DFT results

r²SCAN+rVV10 run on Co diffusion along the coincidence interface of Cu(111) with two sheets of graphene, matched at 12:13 surface cells, rotated by 16.1°, graphene strained by -1.5% and -1.5% (remark: the same calculation in r2SCAN missed its lab check; an idealized interface) finished: excess energy of Co on a substitutional site over the most favorable Co configuration there = 0.00 eV, relative energy of the substitutional Co–vacancy pair on Cu sites, referenced to the most stable Co state there = 0.94 eV, energy of the Co interstitial/interstitialcy relative to the lowest-energy Co configuration there = 0.77 eV